CsPdO6I (11-20) surface (space group P312, #149), 7.7-Å-thick slab; HSE; calculated bandgap: 1.93 eV
Cs2FeF6 (space group P-3m1), (11-20) surface, 6.1 Å film; HSE; calculated bandgap: 2.59 eV